Simulation summary

isolated neutral Ta–Hg diatomic system, lowest electronic state found, relative to the separate atoms
functional: scalar-relativistic r2SCAN
remark: not checked against measurements
interaction energy (0.45 Å apart): 7702.6 eV
interaction energy (0.5 Å apart): 5399.2 eV
interaction energy (0.6 Å apart): 2750.5 eV
interaction energy (0.7 Å apart): 1517.5 eV
interaction energy (0.8 Å apart): 875.1 eV
interaction energy (0.9 Å apart): 521.7 eV